Formula & Symmetry & Case & Method & Result \\
\hline
YScInN$_{3}$ & #44 & ε_[001] = +1.5%, uniaxial & PBEsol & longest distance from Sc to its first shell of neighbours 2.334 Å; mean transverse strain -0.345 % \\
HfVSn$_{2}$S$_{8}$ & #156 & +1% isotropic strain within the (0001) plane & r2SCAN+D3(BJ) & density of states within about 0.4 eV of the Fermi level 0.231 states/eV per atom; spin polarisation near the Fermi level 87.32 %; largest spin moment on one atom 1.387 μB; energy relative to the unstrained cell 1.708 meV/atom; mean in-plane stress, positive in tension 1.324 GPa \\
YSc$_{5}$SiSe$_{3}$S$_{2}$ & #8 & - & r2SCAN & density of states within about 0.4 eV of the Fermi level 0.440 states/eV per atom \\
CoFeBi$_{2}$O$_{8}$ & #65 & P = 3 GPa & r2SCAN & refractive index at 589 nm 2.689; refractive index at 193 nm 1.514; extinction coefficient at 193 nm 0.980 \\